| formula | space group | method | energy of formation [eV/atom] | experiment |
|---|---|---|---|---|
| Cd2ZnS3 | Imm2, No. 44 | SevenNet-0+D3(BJ) (machine-learned potential) | -0.73 | - |
| Pb2HfGeSi2N8 | Cm, No. 8 | MACE-MPA-0 (machine-learned potential) | -0.08 | - |
| Al2GaNP2 | P3m1, No. 156 | PET-OMat-S (machine-learned potential) | -0.44 | - |
| rock-salt GeSe | Fm-3m | LDA | -0.25 | GeSe (Pnma): formation enthalpy -50.3 kJ/mol, or -0.26066 eV/atom (298.15 K) |